With SCAN, we obtain for Mo2S2SeTe in #156 (uniaxially strained by +1% along [11-20]) a calculated E_gap of 0.3 eV.